Computed values

formula; space group; method; density of states at the Fermi energy [per eV per atom]
Y3Zn2; P4/mbm; r2SCAN meta-GGA; 0.51
trigonal Mg2Hf4CN; P-3m1; r2SCAN meta-GGA; 0.45